First-principles data

IrO2 [Pnma]
functional: r²SCAN
D_calc: 10.84 g/cm³
cohesive energy: 5.08 eV atom⁻¹
electronic DOS g(EF): 0.551 per eV per atom
lab value: IrO2 (P42/mnm): density 11.7 g/cm³; IrO2 (tetragonal, P42/mnm): cohesive energy 4.6736 eV per atom (0 K)

WCu3 [P-3]
functional: r²SCAN
D_calc: 12.19 g/cm³
energy relative to the most stable decomposition products: 66 meV/atom
cohesive energy: 4.85 eV atom⁻¹
electronic DOS g(EF): 0.35 per eV per atom

triclinic NiBi3O6 [P-1, #2]
functional: r²SCAN+U+rVV10
D_calc: 9.27 g/cm³
energy relative to the most stable decomposition products: 24 meV/atom

triclinic RuCr2S5 [P-1, #2]
functional: r²SCAN+rVV10
D_calc: 4.49 g/cm³
energy relative to the most stable decomposition products: 185 meV/atom
cohesive energy: 4.45 eV atom⁻¹
electronic DOS g(EF): 0.09 per eV per atom

CrTc2O2F7 [C2]
functional: r²SCAN+U
D_calc: 4.55 g/cm³
energy relative to the most stable decomposition products: 6 meV/atom

GaAl2BN4 [P21]
functional: r²SCAN
D_calc: 3.92 g/cm³
energy relative to the most stable decomposition products: 48 meV/atom
cohesive energy: 5.70 eV atom⁻¹

SrCa4Si2 [Cm]
functional: r²SCAN
D_calc: 2.33 g/cm³
energy relative to the most stable decomposition products: 23 meV/atom
cohesive energy: 3.23 eV atom⁻¹
electronic DOS g(EF): 0.12 per eV per atom

monoclinic NbAsS5 [C2/m, #12]
functional: r²SCAN+rVV10
D_calc: 3.52 g/cm³
energy relative to the most stable decomposition products: 135 meV/atom
cohesive energy: 4.09 eV atom⁻¹

Mn2Au3Si [Cmcm]
functional: r²SCAN
D_calc: 11.61 g/cm³
energy relative to the most stable decomposition products: 83 meV/atom
cohesive energy: 3.77 eV atom⁻¹
electronic DOS g(EF): 0.31 per eV per atom

orthorhombic TbLaO3 [Pnma, #62], treated as non-magnetic
functional: r²SCAN+U
D_calc: 7.42 g/cm³

K2TeSe2 [Cmc21]
functional: r²SCAN+rVV10
D_calc: 3.86 g/cm³
energy relative to the most stable decomposition products: -47 meV/atom
cohesive energy: 2.93 eV atom⁻¹

tetragonal Cr2InBS6 [P4_2/nnm, #134]
functional: r²SCAN+rVV10
D_calc: 3.92 g/cm³
energy relative to the most stable decomposition products: 266 meV/atom
cohesive energy: 4.07 eV atom⁻¹
electronic DOS g(EF): 0.31 per eV per atom